First-principles data

RPBE//r2SCAN+rVV10 predicts that the reaction 2 PC8H18O3* → PC8H18O2* + PC8H17O3* + HO* at a full inhibitor layer of octylphosphonic acid (bound by OctPO3H2 → PC8H18O3* + ½ H2; 5.4 per nm²) on bare Cu(111) slab (1.48 nm² cell) (remark: r2SCAN+rVV10 missed its lab check on layers' densities and losses; a lower path may exist; other bonds change too) has an energy barrier of 3.42 eV. transition-state theory on rev-vdW-DF2//r2SCAN+rVV10 gives MoO2Cl2 adsorbed on a full inhibitor layer of butanethiol (bound by BuSH → C4H9S* + H*; 3.6 per nm²), less one molecule per cell, on unpassivated (111)-oriented CoSi<sub>2</sub> with a terminal Si-Co-Si trilayer (1.10 nm² cell, gas at 10 Pa) (remark: not checked against measurements; with estimated vibrations) a log10(equilibrium coverage) of the molecularly adsorbed species at 400 °C, as a fraction of sites and with reactions neglected of -1.0. transition-state theory on optB88-vdW//r2SCAN+rVV10 gives the reaction C3H9Si* → CH3* + C2H6Si* at a full inhibitor layer of chlorotrimethylsilane (bound by SiMe3Cl → SiC3H9* + Cl*; 2.0 per nm²) on bare W(110) slab (1.48 nm² cell) (remark: r2SCAN+rVV10 missed its lab check on layers' densities and losses; the products may lie far above their lowest places; with estimated vibrations) a log10(k_−1/s⁻¹) for the reverse step at 250 °C of 11.2. transition-state theory on optB88-vdW//r2SCAN+rVV10 gives the reaction Si-H* + Ru(dmbd)(CO)3 → Si-Ru(CO)3(dmbd·H)* (Ru(dmbd)(CO)3 = tricarbonyl(2,3-dimethylbutadiene)ruthenium) on OH- and H-passivated Si(100)-(2×1) with one of each on every dimer and the OH groups lined up on a single side of the row (1.18 nm² cell, gas at 10 Pa) (remark: r2SCAN+rVV10 missed its lab check on sticking probabilities; the saddle may be that of another motion; with estimated vibrations) a base-10 logarithm of the unimolecular rate constant from the adsorbed state in s⁻¹ at 250 °C of -0.6. transition-state theory on rev-vdW-DF2//r2SCAN+rVV10 predicts that Mo(CO)6 adsorbed on a full inhibitor layer of butanoic acid (bound by nPrCOOH → C4H7O2* + ½ H2; 5.6 per nm²) on bare TiN(100) (1.78 nm² cell, gas at 10 Pa) (remark: not checked against measurements; with estimated vibrations) has a log10(equilibrium coverage) of the molecularly adsorbed species at 250 °C, as a fraction of sites and with reactions neglected of -9.8. transition-state theory on ωB97M-V//r2SCAN+rVV10 gives H2 adsorbed on β-Si3N4(0001) with 6.0 OH and 6.0 NH per nm², carrying the product of O-H* + RuCpEt(CO)2 → O-Ru(C5H5)(CO)2* + C2H6 (1.50 nm² cell) (remark: not checked against measurements; the slab has a lower form) an activation energy for molecular desorption from the Arrhenius equation at 250 °C of 0.01 eV, a decadic logarithm of the molecular desorption rate constant in s⁻¹ at 150 °C of 12.7, a decadic logarithm of the molecular desorption rate constant in s⁻¹ at 250 °C of 12.8, a decadic logarithm of the molecular desorption rate constant in s⁻¹ at 350 °C of 12.8 and a decadic logarithm of the molecular desorption rate constant in s⁻¹ at 450 °C of 12.8. transition-state theory on rev-vdW-DF2//r2SCAN+rVV10 predicts that the reaction RuO4 → RuO3* + O* at a full inhibitor layer of butanoic acid (bound by nPrCOOH → C4H7O2* + ½ H2; 6.3 per nm²) on bare Ru(0001) slab (1.57 nm² cell, gas at 10 Pa) (remark: not checked against measurements; from a constrained structure, not a true saddle; the adsorbed precursor is ionized, so this holds only at about one per cell; the inhibitors move aside, over an unknown barrier; the rate leaves out the wait in a deeper state, so may be far too fast; the top may be a constrained point on the way into the layer; with estimated vibrations) has a base-10 logarithm of the unimolecular rate constant from the adsorbed state in s⁻¹ at 250 °C of -13.7. r2SCAN+rVV10 predicts that the reaction O-[C5H10F3Si]* + HfCl4 → O-HfCl3* + [C5H10F3Si]Cl at a full inhibitor layer of (dimethylamino)dimethyl(3,3,3-trifluoropropyl)silane (bound by SiMe2(C2H4CF3)(NMe2) + H* → SiC5H10F3* + C2H7N; 2.1 per nm²) on amorphous SiO2 with 4.1 OH per nm² (1.45 nm² cell) (remark: one patch of a glass that a learned potential made; the slab has a lower form) has a TS bond length of the reacting Si–Cl pair of 2.37 Å, a TS bond length of the reacting Hf–O pair of 2.18 Å, a TS bond length of the reacting Si–O pair of 2.11 Å and a TS bond length of the reacting Hf–Cl pair of 2.57 Å.